Computed values

formula	symmetry	case	method	remark	result
amorphous InGaZnO4	-	O atom (neighbours Ga at 1.88 Å (which has 5 O), Zn at 2.00 Å (5 O), In at 2.10 Å (5 O), In at 2.17 Å (5 O)), non-defective cell, melt-quench realization 1, spectrum broadened by 1 eV, photon energies calibrated using the experimental ZnO peak	r2SCAN with half a core hole	such values missed their lab check; a learned potential made the glass	leading-edge position of the O K-edge XAS at σ_abs = 0.25 Mb 532.40 eV; O K-edge XAS centroid (528–548 eV) 539.30 eV; O K-edge XANES peak energy (peak 1 of 2) 533.6 eV; photon energy of O K-edge absorption peak 2 of 2 538.9 eV
alpha-quartz SiO2	P3221	As on O's site, in its lowest form at each charge	DD-r2SCAN	not checked against measurements	relaxation volume for q = -1, EF at the VBM 39.6 Å3; defect relaxation volume in charge state -1 at EF = E_CBM 18.9 Å3; dE_f/dε_∥ ((001) biaxial strain, tension positive, charge state -1, EF = E_VBM) -177 meV/%; strain derivative of the defect formation energy for uniaxial stress along [100] (tensile strain positive), charge state -1, EF at the VBM, minimum over defect orientations -108 meV/%; formation energy change per unit tensile strain under [100] uniaxial stress, highest value over orientations, q = -1, EF at the valence band maximum -56 meV/%